| compound | space group | theory | remark | energy of mixing from In2Si2O7 and Sc2Si2O7 in the C2/m structure [meV/atom] |
|---|---|---|---|---|
| ScInSi2O7 | C2 | DFT (PBEsol) | doubtful: it includes the strain energy of another functional's geometry | 3.386 |